DFT results

BaIr2Co (R3m)
functional: GGA-PBEsol
E_form: 0.0 eV per atom

Ta2BeCo3 (R-3m), on the lattice of Ta2BeNb3
functional: LDA
calculated band-gap energy: 0.0 eV

ZrTiN (Cmmm)
functional: HSE
E_form: -1.3 eV per atom

ordered Cs1.5K0.5S (P-4m2)
functional: GGA-PBEsol
direction-averaged hole mass mh (harmonic mean): 1.917 m_e
polycrystalline shear modulus in the Voigt-Reuss-Hill approximation: 5.86 GPa
polycrystalline Young's modulus (Hill): 15.71 GPa
stiffness matrix element C11: 24.15 GPa
stiffness matrix element C12: 15.08 GPa
stiffness matrix element C13: 10.03 GPa

Ag8Ga (I4/mmm)
functional: GGA-PBEsol
remark: without LO-TO splitting
ω_max(Γ): 158 cm-1

RbCd4P2As (R-3m), under biaxial strain of +0.5% in the (0001) plane
functional: r²SCAN
strain along the (0001) plane normal: -0.358 %

LuScO2S (P4mm)
functional: r²SCAN
volume per atom: 17 Å3/atom

PtAu3 (C2/m), +2.4% biaxial (001) strain at constant perpendicular cell length
functional: HISS+SOC
remark: doubtful: the average over energy may be far from the value at the Fermi level itself, and can even change the other way
DOS within ~0.2 eV of EF: 0.289 states/eV per atom

Na2Mg2SbP (P4/nmm), (2+2) SL
functional: HSE
calculated band-gap energy: 1.7 eV

LiAgGa2S4 (I-42m), +2.4% biaxial strain in the (001) plane
functional: GGA-PBEsol
calculated band-gap energy: 1.3 eV

TiCoPtGa (I-4m2), at 4 GPa
functional: r²SCAN
DOS within ~0.2 eV of EF: 0.275 states/eV per atom
mean Fermi speed: 2.673 10⁵ m/s

Ti5MoAl2C4 (P-3m1)
functional: GGA-PBEsol
volume per atom: 12 Å3/atom

Sc4La3BiO12 (P1)
functional: MACE-MPA-0 (machine-learned potential)
bulk modulus B0: 120 GPa

L12 TiCo3, under biaxial strain of -2.4% in the (111) plane
functional: PBEsol+DMFT
largest paramagnetic-state d-shell local moment at long times: 0.323 Bohr magnetons
max. instantaneous d moment: 1.617 Bohr magnetons
effective mass enhancement: 1.620

Ag2ZnGeSe2Te2 (C2)
functional: r2SCAN+SOC
E_form: -0.3 eV per atom

Sc2Ru4ZnGa (P4/mmm)
functional: MACE-MPA-0 (machine-learned potential)
lowest q = 0 optical phonon frequency ν_opt (minus sign if imaginary): -44.57 cm-1